DFT results

amorphous InGaZnO4 quenched at 270 K/ps, Zn atom (bonded to 6 O; to 4 O without the defect; 2.86 Å from the defect) at interstitial H (charge -1; as H on metal; nearest metals Ga at 1.5 Å, Zn at 2.5 Å, In at 2.6 Å, Zn at 2.9 Å and In at 3.3 Å) by DFT-r2SCAN (remark: such values missed their lab check; a learned potential made the glass; usually not the lowest form at this charge) => quadrupole coupling C_Q of ⁶⁷Zn 11.4 MHz, field-gradient asymmetry η 0.56